DFT results

[r2SCAN+rVV10] cubic Sr6Sb2ON (space group #225): electrons per atom (filled shells, N 2p) = 4.9, band centre from the Fermi level (filled shells, N 2p) = -2.94 eV
[DFT-r2SCAN] tetragonal Y2NiPt4Ga3 intermetallic (space group #115): electrons per atom (filled shells, Ga 4s) = 1.2, band centre from the Fermi level (filled shells, Ga 4s) = -7.26 eV, electrons per atom (filled shells, Ga 4p) = 2.3, band centre from the Fermi level (filled shells, Ga 4p) = -3.70 eV